Simulation summary

crystal	space group	system	functional	remark	result
La2O3(0001) (hexagonal, hydroxylated, 10.0 OH/nm²)	-	I atom (in H2ISi; bonded to Si) of reacted SiH2I2 (split into H2ISi (on O) and I (on La)), surface concentration Γ = 0.83 nm⁻²	r2SCAN ΔSCF on r2SCAN+rVV10 geometries	its lab check passed, but had no case like this; one of several forms of this termination; the surface is metastable, as it has a lower form; other products may be lower; a little less sure, as it converged slowly	binding energy Eb of the iodine 3d5/2 level with respect to the vacuum level of the surface without adsorbates (calibrated to one measured line) 623.87 eV
the reaction AlH(Me-amd)* → AlH* + Me-amd* on Al-terminated Ni2Al3(10-11)	-	Me-amd: N,N'-dimethylacetamidinate	RPBE//rev-vdW-DF2	this method puts whole depositions too far uphill	reaction energy relative to isolated adsorbed species, without coadsorbate interactions -0.52 eV
InAs (F-43m) with a substitutional calcium concentration of 1.1×10²¹ cm⁻³ (6.25% of the indium sublattice)	-	periodically repeated neutral impurity, at the pure host's r2SCAN+rVV10 lattice constants, SOC not included	LAK on r2SCAN geometries	not checked against measurements	doped-to-undoped band velocity ratio at the Fermi surface, corrected for supercell band folding 0.76; spectral weight retained by the unfolded band at EF 82 %; proportion of the band's wavefunction weight on Ca sites at E = EF 3.6 %; band weight on replaced host atom (undoped, at FS) 1.7 %
TiSi2	Fddd	Ar at a vacancy trap on the Si sublattice, Ar coordinated by 5 Ti and 9 Si, vacancy formation energy included, Ar referenced to Ar gas and removed Si to elemental Si	PBEsol on rescaled r2SCAN geometries	not checked against measurements	solution energy E_sol excluding zero-point energy 6.33 eV; energy of solution corrected for zero-point vibrations using r2SCAN frequencies 6.37 eV
amorphous Ga-Zn mixed oxide with a molar Ga-to-Zn ratio of 1:2	-	Zn atom (bonded to 4 O; 3.90 Å from the defect) at an O vacancy holding two H (charge 0; as two H on metals; the missing O was bonded to 1 Ga and 3 Zn; nearest metals Ga at 1.7 Å, Zn at 2.2 Å, Zn at 2.4 Å, Zn at 2.5 Å and Zn at 3.3 Å)	LAK on r2SCAN geometries	such values missed their lab check; a learned potential made the glass; includes a lasting rearrangement of the glass	⁶⁷Zn quadrupole coupling C_Q (eQV_zz/h) 16.1 MHz
amorphous Ga2O3	-	one Kr atom, at one cell's lowest site, centred 2.22 Å from the nearest atom of the undisturbed glass, closest contact Kr to O 2.75 Å, at rest	r2SCAN+rVV10	a learned potential made the glass	krypton partial charge from Bader analysis 0.01 e; max. glass-atom displacement 0.53 Å; E_strain (glass) 0.59 eV
Hf on Ga's site near the interface of amorphous Al2O3 on β-Ga2O3(-201)	-	2.3 Å into the β-Ga2O3 from interface 1	TASK	one site in one model; shallow levels aren't counted	stable charge across the gap of β-Ga2O3 1 e
α-cristobalite SiO2(101) with 2.4 OSiMe3 and 2.4 OH per nm²	-	etch step (*O)Si(CH3)3 + HF(g) + NH3(g) → *OH + NH3(g) + SiF(CH3)3(g) (HF breaking the last Si-O back bond, with NH3 as the proton's relay), 1.63 nm² cell	HSE06-D3(BJ)//r2SCAN+rVV10	not checked against measurements	reaction energy at infinite separation of both reactants and products -0.29 eV; ΔE_rxn (separated reactants → adsorbed products, before desorption) -1.42 eV; energy change on desorption of both gaseous products 1.13 eV